First-principles data

IrBO$_{3}$ (R$\bar{3}$c, No. 167) was studied in r²SCAN, where its magnetic moment equals 0.00 Bohr magnetons per atom. Within r²SCAN, GeSiO4 (Cmmm) is found to have a formation enthalpy of -2.33 eV per atom. AgCuZnGaSe$_{4}$ (I$\bar{4}$, No. 82) was studied in r2SCAN+rVV10, where its bulk modulus B equals 67 GPa. MgAl$_{2}$SiN$_{4}$ (I$\bar{4}$2m, No. 121) was studied in HSE, where its formation enthalpy equals -1.34 eV per atom.